When an O atom (bonded to 1 Ga and 2 Zn; 3.45 Å from the defect) at an O vacancy holding one H (charge +1; as H on metal; the missing O was bonded to 1 Ga and 3 Zn; nearest metals Ga at 1.8 Å, Zn at 2.1 Å, Zn at 2.3 Å, Zn at 2.8 Å and Zn at 2.9 Å) in a-InGaZnO₄ model prepared by cooling at 270 K/ps is calculated with r2SCAN meta-GGA (remark: not checked against measurements; a learned potential made the glass; without the cell's charged background, about 0.2 eV higher per unit of positive charge; with the core hole its sign may differ), the initial-state oxygen 1s core-electron binding energy minus its mean value in the film without defects is 0.22 eV and the O 1s BE shift (initial state only, same atom, defective minus pristine) is 0.06 eV.